Simulation summary

Cd5OSe4 (space group I-4m2) / HSE06 (remark: without LO-TO splitting) / highest Γ-point phonon frequency 323 cm⁻¹